When orthorhombic Ti4Ru2Fe4Ir2Zn3Ga (Fmm2, #42) (under an applied pressure of 6 GPa) is calculated with r2SCAN meta-GGA, the magnetic moment per atom is 0.32 μB per atom.

We ran N12 on hexagonal CoNi3 (P-6m2, #187) (ε_biax = +1.5% in the (0001) plane, all other strains zero) and found that its magnetic moment per atom is 0.83 μB per atom. As measured, unstrained Co0.25Ni0.75 (alloy, fcc, Fm-3m) has a saturation moment per atom of 0.876 μB (298 K).

We ran r2SCAN+rVV10 on thortveitite-type manganese pyrovanadate (ε_biax = -2.4% in the (001) plane, all other strains zero) and found that its magnetic moment per atom is 0.91 μB per atom.

We ran HSE06 hybrid DFT on tetragonal Hf5CrCo4 (P4/mmm, #123) and found that its magnetic moment per atom is 0.66 μB per atom.

When rhombohedral TlCrF6 (R-3, #148) is calculated with DFT-LDA, the magnetic moment per atom is 0.38 μB per atom.

When rhombohedral Co2Cu3 (R-3m, #166) is calculated with r2SCAN meta-GGA, the magnetic moment per atom is 0.72 μB per atom.

We ran r2SCAN meta-GGA on Fe2Te3O12 (P21/c) (remark: not the ground state) and found that its magnetic moment per atom is 0.59 μB per atom.

We ran r2SCAN meta-GGA on tetragonal Pt2CoNi9 (P4/mmm, #123) (lattice parameters set to Mn2CoNi9 values) and found that its magnetic moment per atom is 0.76 μB per atom.